First-principles data

With r2SCAN+rVV10, we obtain for tetrakis(dimethylamido)hafnium adsorbed on a full inhibitor layer of chlorotrimethylsilane (bound by SiMe3Cl + H* → SiC3H9* + HCl; 2.5 per nm²), less one molecule per cell, on amorphous HfO<sub>2</sub> with 6.7 OH/nm² (supercell area of 1.19 nm²) (remark: one patch of a glass that a learned potential made) a nearest-neighbor distance from the molecule's H to surface Hf of 2.71 Å, a precursor Hf height above the top non-hydrogen atom of the undisturbed layer of -0.5 Å and a sum of the Bader net atomic charges over the adsorbed molecule of 0.01 e.